{"formula": "Si(100) 2×1 with both atoms of every dimer bearing one H, and Br in place of 6.8 H per nm²", "case": "removal of one surface atom as SiBr4(g), surface unit cell of 1.18 nm²", "xc": "RPBE//r2SCAN+rVV10", "remark": "not checked against measurements; an upper bound", "removal energy (at the easiest site found, with any ligands taken from the surface) [eV]": 4.17}